Computed values

formula	space group	system	theory	result
Ca6Ti5O14H3(OH)	Pm	no spin	r2SCAN+U	heat of formation -2.87 eV atom⁻¹
CaCsSb (001) surface	P4/nmm, no. 129	-	r2SCAN+rVV10	ionisation potential from a semi-local functional 2.48 eV; electron affinity (semilocal DFT) 0.45 eV
ZnBePo2 (103) surface	I-42d, no. 122	-	r2SCAN meta-GGA	surface energy γ 0.42 J m⁻²
LaAlTe	Cmcm	-	r2SCAN+rVV10	heat of formation -1.10 eV atom⁻¹
Ta2Ga2C	P63/mmc	(10-10) surface	r2SCAN+rVV10	surface energy γ 1.98 J m⁻²
KBa3Ge2Ta2O12	Pn-3m, no. 224	-	r2SCAN meta-GGA	volume 13.0 Å³ per atom
MoIn31Sn16SbTe15	P1	-	r2SCAN+rVV10	heat of formation -0.15 eV atom⁻¹
MgIn9	P-6m2	-	r2SCAN+rVV10	volume 25.3 Å³ per atom
Ti2SiB2	P63/mmc, no. 194	-	r2SCAN meta-GGA	ρ 4.28 g/cm³; cohesive energy Ec 6.18 eV atom⁻¹; DOS at EF 0.231 per eV per atom
Ga9Ge2SiBiAs5	Cm, no. 8	-	r2SCAN meta-GGA	ρ 5.42 g/cm³; ΔE vs. competing phases 92 meV per atom; cohesive energy Ec 3.20 eV atom⁻¹; DOS at EF 0.17 per eV per atom
YTaB2F14	P422, no. 89	-	r2SCAN meta-GGA	volume 17.1 Å³ per atom
InKTe2	I4/mcm, no. 140	-	r2SCAN+rVV10	calculated smallest valence-to-conduction band separation at the same k-point 1.54 eV